Computed values

Within LAK on r2SCAN geometries, an O atom (bonded to 2 In and 2 Zn; 2.68 Å from the defect) at an O vacancy holding one H (charge -1; as H on metal; the missing O was bonded to 1 In, 1 Ga and 1 Zn; nearest metals In at 1.5 Å, Ga at 1.7 Å, Zn at 1.9 Å, Zn at 3.4 Å and Zn at 3.4 Å) in low-density non-crystalline InGaZnO₄ (mass density 5.24 g/cm³) (remark: such values missed their lab check; a learned potential made the glass; metals trap two of the electrons, and in HSE06 such forms are almost never as stable as charge +1) is found to have a quadrupole coupling C_Q of ¹⁷O of 1.73 MHz.
an isolated system of one neutral arsenic atom and one neutral lutetium atom (collision: head-on, energy: CM frame, electronic state: lowest found) was studied in scalar-relativistic Hartree-Fock (remark: not checked against measurements), where its distance of closest approach (at 1000 eV) equals 0.665 Å and its distance of closest approach (at 3000 eV) equals 0.4879 Å.